[HSE06] tetragonal Cd3SeTe2 (#115), S_Te defect (site 2 of 3), 1-in-8 replacement: theoretical largest eigenvalue gap in the neighborhood of the Fermi level = 1.358 eV, theoretical energy gap between occupied and unoccupied states = 1.358 eV
[HSE06] orthorhombic HgSTeZn (#24), S_i^0 defect, supercell size: 32 atoms: theoretical largest eigenvalue gap in the neighborhood of the Fermi level = 1.270 eV, theoretical energy gap between occupied and unoccupied states = 1.270 eV
[r²SCAN] monoclinic HfN4O6Ti5 (#8), P_N defect (site 1 of 4), 1-in-12 replacement: theoretical largest eigenvalue gap in the neighborhood of the Fermi level = 1.428 eV, theoretical energy gap between occupied and unoccupied states = 1.428 eV
[sX-LDA] Bi2Se2Te, two-dimensional crystal: theoretical largest eigenvalue gap in the neighborhood of the Fermi level = 1.178 eV, theoretical energy gap between occupied and unoccupied states = 1.178 eV